| Formula | Space group | Case | Functional | Remark | Result |
|---|---|---|---|---|---|
| Fe6AlAsN2 | I-42m, No. 121 | (100) slab, 10.4 Å thick layer | DFT (PBE) | - | E_vac − E_F 4.14 eV |
| K2AgTaS4 | Fddd | (010) surface, 10.1 Å film | DFT (PBE) | - | E_surf 0.20 J m⁻² |
| TiO2 | P3121, No. 152 | N at the O position (N_O), on 1 of 18 sublattice sites | DFT-LDA | - | total magnetic moment per cell 1 μB; max. atomic spin moment m_s 0.712 μB |
| Zn9Te8Cl | R3m, No. 160 | far configuration | DFT (PBE) | doubtful: it includes the strain energy of another functional's geometry | pair binding energy (negative = bound) 0.210 eV |